Computed values

Sb on Al's site in α-Al2O3 (R-3c) (in its lowest form at each charge) was studied in DFT-HSE06 (remark: not checked against measurements), where its ε(2+/0) − Ev equals 4.23 eV, its pressure coefficient of ε(+2/0) − EV equals 15 meV/GPa and its linear pressure coefficient of E_CBM − ε(+2/0) equals 36 meV/GPa.

free-standing 2H-MoS2 monolayer with Au at the S site was studied in r2SCAN+rVV10 (remark: such values missed their lab check), where its ε(+/0) − Ev equals 0.71 eV, its Ec − ε(+/0) equals 1.06 eV, its vacuum-aligned ε(+1/0) equals -5.45 eV, its ε(0/-) − Ev equals 1.64 eV, its Ec − ε(0/-) equals 0.13 eV and its vacuum-aligned ε(0/-1) equals -4.52 eV.